DFT results

PBEsol run on CoNi4 in I4/m finished: elastic stiffness coefficient c13 = 185.3 GPa, elastic stiffness coefficient c33 = 328.4 GPa, elastic stiffness coefficient c44 = 162.6 GPa, largest on-site spin moment = 1.746 Bohr magnetons, polycrystalline Poisson's ratio ν (Hill average) = 0.286, polycrystalline longitudinal sound velocity = 6.432 km/s